Computed values

4H-SiC (space group P63mc), -1.6% biaxial strain in the (0001) plane by DFT (PBE) → lattice constant a 3.044 Å, lattice constant c 10.16 Å, density 3.266 g/cm³, mean distance to the nearest neighbour 1.872 Å, shortest distance from Si to its first shell of neighbours 1.871 Å, longest distance from Si to its first shell of neighbours 1.900 Å; vs observed: unstrained SiC (4-layer polytype, P63mc): density = 3.21 g/cm³ (ceramic, sintered, mixed 4H/6H, powder with 0.6 wt% O); unstrained SiC (4H, P63mc): a = 3.08 Å (may contain about 1 at% Al, X-ray diffraction)
ScIn3Ga2N6 (space group Cm) by DFT (PBE) (remark: doubtful: it includes the strain energy of another functional's geometry) → formation energy -0.33 eV/atom
cubic Mn2Ta2O7 (space group Fd-3m, No. 227), treated as non-magnetic by PBEsol+U → energy relative to the ferromagnetic start 4650 meV per Mn atom
triclinic ordered Ta0.5Nb0.5P (space group P1, No. 1) by PET-OMat-S (machine-learned potential) → shear modulus (Hill average) 111.8 GPa, Young's modulus (Hill average) 282.3 GPa, highest zone-centre vibration of the computed cell 401.2 cm⁻¹, energy relative to the C2 order 0.251 meV/atom